DFT results

1. CaZnF4 (I41/a): r²SCAN m_h (∥ ab) 10 m₀, hole eff. mass (c direction) 16 m₀
2. monoclinic AcMnTeO₆ (Cc, No. 9): r2SCAN+U effective mass of holes in the b direction 4.0 m₀, hole effective mass m_h* at 31° to the [101̄] axis 5.0 m₀, hole effective mass m_h* at 8° to the [101] axis 16 m₀